Simulation summary

When P substituting for N in Sc3InN2 (P63/mmc) (25% P) is calculated with HSE06 hybrid DFT, the density of states within about 0.4 eV of the Fermi energy is 0.258 states/eV per atom.
When the (100) facet of YbMgGe (Pnma, no. 62) (3.6 Å thin film) is calculated with DFT (PBEsol), the ionization potential is 2.57 eV.
When a neutral uranium-site vacancy in U₂N₂Te (P3̄m1, no. 164) (supercell of 30 atoms) is calculated with DFT (PBEsol), the mean radial displacement of the defect's first coordination shell (positive outward) is 0.291 angstrom and the largest atomic shift in the host crystal is 0.319 angstrom.
We ran DFT (PBEsol) on a neutral gold-site vacancy (site 2 of 4) in VAu₆Cu (Pmmm, no. 47) (supercell of 32 atoms) and found that its density of states within about 0.4 eV of the Fermi energy is 0.697 states/eV per atom, its net μ_spin per cell is 0.000 Bohr magnetons and its highest spin moment of any atom is 2.499 Bohr magnetons.
When Ti₆VCrMn₈ (I4/mmm, no. 139) is calculated with DFT-LDA (remark: doubtful: it includes the strain energy of another functional's geometry), the ΔE_f is -0.29 eV/atom.
We ran SevenNet-l3i5 (machine-learned potential) on a neutral Sr vacancy in BaSr2O (Fd-3m) (32-atom cell, from the pure elements) and found that its formation enthalpy is -1.86 eV.
We ran r2SCAN meta-GGA on a neutral Na vacancy in NaBaHgBi (F-43m) (32-atom cell) and found that its mean radial displacement of the defect's first coordination shell (positive outward) is 0.037 angstrom and its largest atomic shift in the host crystal is 0.070 angstrom.
When Fe₄PdNi₇ (Cmmm, no. 65) is calculated with DFT (PBEsol), the net magnetic moment μ is 1.24 Bohr magnetons per atom.
When the (001) surface of Au3InSb2 (I4/mmm) (8.6 Å film) is calculated with SOGGA, the work function φ is 4.60 eV.
When a neutral zirconium-on-platinum antisite in Zr₂PtGa₃ (P6₃/mmc, no. 194) (supercell of 36 atoms) is calculated with r2SCAN meta-GGA, the density of states within about 0.4 eV of the Fermi energy is 0.730 states/eV per atom.
We ran DFT (PBEsol) on AgNbSe3 (Cmcm) and found that its calculated E_gap is 0.00 eV.
We ran DFT (PBEsol) on a neutral native cesium interstitial in Cs₃Ag₃P₂ (R3̄m, no. 166) (supercell of 32 atoms) and found that its calculated largest gap near E_F is 1.271 eV and its calculated gap between the highest occupied and lowest unoccupied levels is 0.000 eV.
When the (110) facet of TaWSi₄ (P4/mmm, no. 123) (9.1 Å thin film) is calculated with DFT-LDA, the work function φ is 4.73 eV.
We ran BEEF-vdW on the (001) facet of W₄Mo₃ (C2/m, no. 12) (10.4 Å thin film) (remark: doubtful: it includes the strain energy of another functional's geometry) and found that its γ_surf is 3.87 J/m^2.
We ran r2SCAN+D3(BJ)-ATM on CdSnWO₆ (P4₂nm, no. 102) and found that its calculated largest gap near E_F is 2.539 eV and its calculated gap between the highest occupied and lowest unoccupied levels is 2.539 eV.
We ran DFT (PBEsol) on Cu₂ZnGeTeSe₃ (P1, no. 1) and found that its mixing energy relative to Cu₂ZnGeTe₄ and Cu₂ZnGeSe₄ in the I4̄ structure is 10.91 meV/atom.
When the (001) facet of SrCaInN (Cmcm, no. 63) (14.8 Å thin film) is calculated with r2SCAN+SOC, the density of states within about 0.2 eV of the Fermi energy is 0.332 states/eV per atom.
We ran r2SCAN meta-GGA on the (0001) facet of D019 TiCo₃ (P6₃/mmc, no. 194) (8.2 Å thin film) (remark: doubtful) and found that its work function φ is 5.00 eV.
When the (11-20) surface of CaCu2Al (R-3m) (12.6 Å film) is calculated with r2SCAN meta-GGA, the average distance from each atom to its closest neighbor is 2.547 angstrom, the film thickness (nucleus to nucleus) is 10.59 angstrom and the shortest interatomic distance is 2.417 angstrom.
When a neutral Ga vacancy (site 3 of 3) in Ga3Al2N4P (Cm) (30-atom cell) is calculated with DFT (PBEsol) (remark: doubtful: the result may have an error that comes from the set-up or the analysis), the highest spin moment of any atom is 0.116 Bohr magnetons.
When a neutral gallium-site vacancy (4-fold site) in ScInGa₂O₆ (Cm, no. 8) (30-atom host supercell, chemical potentials taken from the elemental phases) is calculated with r2SCAN+rVV10, the formation enthalpy is 9.50 eV.
When potassium germyl (P2₁/m, no. 11) is calculated with PET-OMAD-S (machine-learned potential), the K_0 is 12 GPa.
We ran DFT (PBEsol) on a neutral copper-on-cobalt antisite (site 2 of 2) in Co₂NiCu₅ (Pmm2, no. 25) (32-atom host supercell, chemical potentials taken from the elemental phases) and found that its formation enthalpy is 0.06 eV.
Experimentally, undoped TiO2 (rutile, P42/mnm) has a band gap of 3.0 eV. When Sn substituting for Ti in rutile TiO2 (P42/mnm) (1 in 8) is calculated with HSE06 hybrid DFT, the calculated largest gap near E_F is 3.503 eV and the calculated gap between the highest occupied and lowest unoccupied levels is 3.503 eV.